Calculated properties

acetic acid adsorbed on bare NiAl(110), coverage 1.08 per nm², intact by vdW-DF2 (remark: at best metastable, as a reacted form is lower in r2SCAN+rVV10) → shortest O(adsorbate)-Al(surface) bond length 2.01 Å
PO adsorbate on the Al/Ir-terminated IrAl(110) facet by rev-vdW-DF2 → shortest adsorbate-to-substrate O–Al bond distance 1.84 Å, shortest adsorbate-to-substrate P–Ir bond distance 2.32 Å, shortest adsorbate-to-substrate P–Al bond distance 2.54 Å, intramolecular O–P bond length of the adsorbed species 1.60 Å